tetragonal Sn₄Al₂Ru in P4/mmm by r²SCAN → enthalpy of formation -0.10 eV per atom
Al2HfSe5 in C2/m by r²SCAN+rVV10 → calculated lowest direct bandgap 0.06 eV
triclinic VLaF₇ in P1̄ by r²SCAN+U+rVV10 (remark: the magnetic order is undecided) → maximum on-site magnetic moment 0.77 Bohr magnetons, magnetization 0.10 T, lowest energy among non-FM spin configurations, referenced to FM 0.0 meV per magnetic atom
GaRuO4 in P21/c by r²SCAN → maximum on-site magnetic moment 1.40 Bohr magnetons, magnetization 0.00 T, lowest energy among non-FM spin configurations, referenced to FM -157.4 meV per magnetic atom
orthorhombic Ba₃P₄ in Fdd2 by r²SCAN → enthalpy of formation -1.17 eV per atom
monoclinic Zr₄Y₂O₁₁ in Cm by HSE → calculated lowest direct bandgap 5.81 eV, calculated Eg^SOC 5.63 eV
hexagonal AgSrSb in P6₃/mmc by the RPA on formation and cohesion (on r²SCAN's orbitals) → E_f (RPA) -0.85 eV per atom, cohesive energy E_coh from ACFDT-RPA 3.19 eV per atom
monoclinic Al₂ZnSiN₄ in Pc by r²SCAN → cell volume per atom 10.3 Å3/atom
rhombohedral B₆Sb in R3̄m by r²SCAN+rVV10 → density ρ 4.31 g/cm^3, signed distance to the hull of all other phases (positive above) -1 meV per atom, cohesive energy Ec 5.80 eV per atom
Mg2(SO4)S in C2/m by r²SCAN+rVV10 → density ρ 2.75 g/cm^3, signed distance to the hull of all other phases (positive above) 125 meV per atom, cohesive energy Ec 4.62 eV per atom
orthorhombic V₂Ti₂NiN₃ in Pmmn by r²SCAN → magnetic moment 0.01 μ_B/atom
monoclinic AlInCo₂O₆ in C2/m by r²SCAN+U → enthalpy of formation -1.88 eV per atom
cubic Pb₂Cs₂O₃ in I2₁3 by r²SCAN+rVV10 → density ρ 6.63 g/cm^3, signed distance to the hull of all other phases (positive above) -48 meV per atom, cohesive energy Ec 3.76 eV per atom
rhombohedral GaGePo in R3̄m by r²SCAN+rVV10 → shear modulus of elasticity 21 GPa, E 52 GPa
tetragonal CuPtFeCrW₄ in I4/mmm by r²SCAN (remark: the magnetic order is undecided) → magnetic moment 0.00 μ_B/atom
Ba8Mn3Ta4O24 in P-3m1 by r²SCAN+U → magnetic moment 0.00 μ_B/atom